* B diffusion along the (21-31) twin boundary in hcp Ru: PBEsol (remark: the same calculation in r2SCAN missed its lab check) Em of interstitial B along [-12-1-3] 1.13 eV, migration barrier of the interstitial B (in the plane, perpendicular to [-12-1-3]) 2.50 eV
* a-Al2O3 between two Mo(110) contacts (6.2 extra O/nm²), O atom (bonded to 3 Al at 1.76 to 1.94 Å; 2.7 Å from the defect's centre; 3.6 Å into the amorphous Al2O3 from the electrode's outer plane) at interstitial Cl (2.2 Å into the amorphous Al2O3 from the electrode's outer plane) in a stack: r2SCAN (remark: one small model of the interface; the stack has a lower, rebuilt form; includes a wider rearrangement of the stack) O Bader charge (ground state) -1.72 e, electron gain Δn at the core-hole site (bands within ~1 eV of EF) 0.00
* (101) face of α-cristobalite (SiO2) bearing 4.9 single silanols (≡Si–OH) per square nanometre, reaction O-SiMe(NMe2)2* + H2O → O-SiMe(NMe2)(OH)* + HNMe2 (co-reactant's ligand exchange; following O-H* + SiMe(NMe2)3 → O-SiMe(NMe2)2* + HNMe2; the grafted Si is bonded to one O of the surface), 1.63 nm² supercell: RPBE//r²SCAN+rVV10 (remark: not checked against measurements; the by-product is still bonded) pre-desorption reaction energy E_rxn (vs. separated reactants) 0.71 eV
* amorphous Ga-Zn oxide (Ga:Zn = 1:5), O atom (of a hydroxyl; neighbours Zn at 2.01 Å (which has 4 O), Zn at 2.03 Å (4 O), Zn at 2.07 Å (4 O); H at 0.968 Å; 0.97 Å from the defect) at interstitial H (charge +1; as a hydroxyl; nearest metals Zn at 2.3 Å, Zn at 2.5 Å, Zn at 2.5 Å, Zn at 2.6 Å and Zn at 2.7 Å), 1 eV broadening, energy scale calibrated to ZnO's measured peak: r²SCAN with half a core hole (remark: not checked against measurements; a learned potential made the glass) peak photoabsorption cross section in the single-peaked O K-edge spectrum 1.30 Mb